DFT results

Formula & Space group & System & Method & Surface energy σ [J/m^2] \\
\hline
ScPt$_{5}$Ge(118) slab & No. 139 & - & r²SCAN & 1.6 \\
Mn$_{4}$ScN$_{5}$(010) slab & No. 71 & - & r²SCAN & 0.9 \\
ErPt$_{3}$Ga$_{2}$(0001) slab & No. 194 & another termination & r²SCAN & 1.6 \\
Cs$_{2}$CdTe$_{2}$(110) slab & No. 72 & - & r2SCAN+rVV10 & 0.2 \\
La$_{2}$Pd$_{3}$Ga$_{2}$(131) slab & No. 63 & - & r²SCAN & 1.1 \\
V$_{2}$(OH)$_{2}$C(001) slab & No. 12 & - & r2SCAN+D4 & 0.3 \\
vanadium diboride (VB$_{2}$) & No. 12 & (001) facet & r²SCAN & 1.6 \\
SrCu$_{2}$Al$_{2}$(105) slab & No. 139 & - & r²SCAN & 1.1 \\
CsCdZn$_{3}$Ga$_{3}$Al$_{2}$Te$_{3}$Se$_{9}$(1$\bar{1}$1) slab & No. 1 & - & r2SCAN+rVV10 & 0.6 \\
LuScTi4Ni8Pd10 & P4/mmm & (201) surface, no spin & r²SCAN & 2.1 \\
indium(I) iodide (InI) & No. 63 & (201) facet & r2SCAN+rVV10 & 0.2 \\
hafnium titanate (HfTiO$_{4}$) & No. 141 & (310) facet & r²SCAN & 1.0 \\